{"compound": "RbNaMgF4", "space_group": "P4/mmm", "method": "DFT-LDA", "computed band gap [eV]": 4.8}
{"compound": "hexagonal aluminum nitride (AlN)", "space_group": "P63/mmc, hexagonal", "system": "started as NiAs type", "method": "GW (G0W0@PBE)", "computed band gap [eV]": 6.2, "expt.": "AlN (hexagonal, P63mc): band gap 6.3 eV"}
{"compound": "rhombohedral Cu2PBr", "space_group": "R3m, rhombohedral", "method": "DFT (PBE)", "computed band gap [eV]": 0.0}
{"compound": "monoclinic ordered GeS0.25Se0.75", "space_group": "Pm, monoclinic", "method": "r2SCAN meta-GGA", "me* [mₑ]": 0.30}
{"compound": "BaSrFe4", "space_group": "C2221", "method": "DFT (PBE)", "total magnetic moment per atom [μB per atom]": 0.0}
{"compound": "SrInCoO4", "space_group": "P-6", "method": "PBE+U", "lattice constant a [Å]": 9.636, "cell parameter along the c axis [Å]": 3.327}
{"compound": "orthorhombic PdCoGeSi", "space_group": "Pmn21, orthorhombic", "method": "PET-OMat-S (machine-learned potential)", "cell volume per atom [Å³/atom]": 14}
{"compound": "TaW2Mo3N6", "space_group": "P3m1", "system": "+1.5% biaxial strain in the (11-20) plane", "method": "DFT (PBEsol)", "density of states N(E) averaged over approximately EF ± 0.4 eV [states/eV per atom]": 0.678, "E_strained − E_unstrained [meV per atom]": 6.626, "average of the two in-plane principal stresses (tension taken as positive) [GPa]": 6.123}
{"compound": "rhombohedral Sc3SbTe6", "space_group": "R3m, rhombohedral", "method": "PBE+D3(BJ)", "density of states N(E) averaged over approximately EF ± 0.2 eV [states/eV per atom]": 0.103}
{"compound": "2H-Si0.5Ge0.5", "method": "AM05", "computed Eg (direct) [eV]": 0.424}
{"compound": "TiSiO4", "space_group": "Cmmm", "system": "-0.75% biaxial strain in the (001) plane", "method": "PET-MAD-S 1.6+D3(BJ) (machine-learned potential)", "E_strained − E_unstrained [meV per atom]": 1.489, "average of the two in-plane principal stresses (tension taken as positive) [GPa]": -3.610}
{"compound": "cubic Pb2AlBiO6", "space_group": "Fm-3m, cubic", "system": "at 12 GPa", "method": "revPBE", "me* [mₑ]": 0.24}
{"compound": "rhombohedral ordered Ge0.9Si0.1", "space_group": "R3m, rhombohedral", "system": "-1% biaxial strain in the (0001) plane", "method": "SevenNet-0 (machine-learned potential)", "cell volume per atom [Å³/atom]": 23}
{"compound": "tetragonal Ba2RuTaO6", "space_group": "P4/mmm, tetragonal", "system": "+3% biaxial strain in the (001) plane, other dimensions held", "method": "DFT (PBEsol)", "total magnetic moment per atom [μB per atom]": 0.1}
{"compound": "orthorhombic La2AlTaO7", "space_group": "Cmmm, orthorhombic", "method": "r2SCAN meta-GGA", "computed band gap [eV]": 1.2}
{"compound": "rhombohedral Sb2Se2Te", "space_group": "R-3m, rhombohedral", "system": "+2% biaxial strain in the (0001) plane, other dimensions held", "method": "PBE+D3(BJ)", "mean NN distance [Å]": 2.905, "d_min(Se–first shell) [Å]": 2.841, "longest Se bond length in the first coordination shell [Å]": 2.841}